Calculated properties

compound  symmetry  case  functional  remark  result
4H-carborundum  -  vanadium replacing silicon neighboring scandium replacing silicon, 4H polytype, charge -1, spin 1/2, on the quasi-cubic site of Si and the quasi-cubic site of Si, about C1 symmetry, nucleus: Sc with 4 C at 2.10 to 2.14 Å, part of the defect, 3.09 Å from the atom with the most spin  DD-PBE0 on HSE06 geometries  not checked against measurements  CQ(⁴⁵Sc) -7.60 MHz
β-trisilicon tetranitride  -  scandium replacing silicon (ScSi), charge 0, spin 1/2, about Cs symmetry, nucleus: Sc with 4 N at 1.97 to 2.06 Å, part of the defect, 2.06 Å from the atom with the most spin  r2SCAN on HSE06 geometries  not checked against measurements  CQ(⁴⁵Sc) 16.2 MHz
HfO2  Pca21  Sc on Hf's site next to interstitial H, charge -1, spin 1/2, about C1 symmetry, nucleus: Sc with 7 O at 2.11 to 2.31 Å and 1 H at 2.39 Å, part of the defect, 2.39 Å from the atom with the most spin  HSE06 hybrid DFT  not checked against measurements; this charge is never the stable one; the electron may be partly the host's own  CQ(⁴⁵Sc) -9.89 MHz; quadrupolar asymmetry parameter ηQ 0.58
AlN (aluminium nitride)  -  nitrogen interstitial neighboring scandium replacing aluminum (N_i–Sc_Al), charge +2, spin 1/2, about Cs symmetry, nucleus: Sc with 6 N at 2.00 to 2.34 Å, part of the defect, 2.33 Å from the atom with the most spin  r2SCAN on HSE06 geometries  not checked against measurements  CQ(⁴⁵Sc) -44.8 MHz
MgO (magnesia)  -  titanium replacing magnesium neighboring scandium replacing magnesium (TiMg–ScMg), charge +1, spin 1, about C2v symmetry, nucleus: Sc with 6 O at 2.10 to 2.13 Å, part of the defect, 2.88 Å from the atom with the most spin  HSE06 hybrid DFT  not checked against measurements  CQ(⁴⁵Sc) -3.38 MHz; quadrupolar asymmetry parameter ηQ 0.15
GaN (gallium(III) nitride)  -  scandium replacing gallium neighboring iron replacing gallium (ScGa–FeGa), charge 0, spin 5/2, about C1 symmetry, nucleus: Sc with 4 N at 2.05 to 2.07 Å, part of the defect, 3.21 Å from the atom with the most spin  DD-PBE0 on HSE06 geometries  not checked against measurements  CQ(⁴⁵Sc) -5.38 MHz
tetragonal strontium titanium oxide  I4/mcm  scandium replacing titanium neighboring sodium replacing strontium (ScTi–NaSr), charge -1, spin 1/2, about C1 symmetry, nucleus: Sc with 6 O at 2.03 to 2.09 Å, part of the defect, 4.32 Å from the atom with the most spin  HSE06 hybrid DFT  not checked against measurements; this charge is never the stable one; some of the distortion may be the host's own  CQ(⁴⁵Sc) 5.50 MHz; quadrupolar asymmetry parameter ηQ 0.88